Calculated properties

TiSiC2 in R3m by PBEsol (remark: doubtful) -> average high-frequency dielectric constant 14.22, n∞ (orientational average) 3.771
Rb2NaInF6 in I4/m, biaxial ε∥ = +1.2%, (110) plane by PBEsol -> average high-frequency dielectric constant 2.178, n∞ (orientational average) 1.476
ZnTa2N4 in Fd-3m by r²SCAN+D3(BJ)-ATM (remark: doubtful) -> average high-frequency dielectric constant 11.07, n∞ (orientational average) 3.328
RbAuTeSe2 in C2/c by r2SCAN -> average high-frequency dielectric constant 6.756, n∞ (orientational average) 2.599
MgBeGe2P4 in I-4, on the lattice of MgBeSi2P4 by PBEsol (remark: doubtful) -> average high-frequency dielectric constant 10.55, n∞ (orientational average) 3.248
Ca2SiO4 in Pbam by PBEsol -> average high-frequency dielectric constant 3.756, n∞ (orientational average) 1.938 [experiment: Ca2SiO4 (β (larnite), P21/c): refractive index = 1.715 (at 589 nm)]
Cu2AlGaO4 in P-6m2, 2/2 superlattice by PBEsol -> average high-frequency dielectric constant 5.786, isotropic average of the lattice thermal conductivity tensor at 300 K 30.52 W/m·K, lattice thermal conductivity perpendicular to the c axis at 300 K 26.96 W/m·K, κL,c(300 K) 37.65 W/m·K, average κL at 300 K (isotopically pure) 31.00 W/m·K, n∞ (orientational average) 2.405
Rb2LuGaBrCl5 in P1 by r2SCAN -> average high-frequency dielectric constant 3.009, n∞ (orientational average) 1.735
thortveitite-type Sc2Ge2O7, biaxial ε∥ = -3%, (100) plane by r²SCAN+D3(BJ)-ATM -> average high-frequency dielectric constant 3.607, n∞ (orientational average) 1.899 [experiment: unstrained Sc2Ge2O7 (C2/m): refractive index = 1.847]
FrNa3I4 in Cmmm by r2SCAN -> average high-frequency dielectric constant 3.043, n∞ (orientational average) 1.744
SnC in P4_2/mnm, [001] axis strained uniaxially by +0.5% by r2SCAN (remark: doubtful) -> average high-frequency dielectric constant 8.922, n∞ (orientational average) 2.987
In2AlGaS4 in P1 by r2SCAN -> average high-frequency dielectric constant 7.368, n∞ (orientational average) 2.714